RPBE on rescaled r2SCAN geometries predicts that a freestanding 1.08-nm-thick (0001)-oriented thin film of hexagonal osmium [P6₃/mmc] (5 atomic layers, with 7.7 N atoms/nm² adsorbed in an ordered layer on the top face) (remark: not checked against measurements) has a surface binding energy per adsorbed N atom with respect to ½ N₂ (negative if favourable, not ZPE-corrected) of -0.40 eV.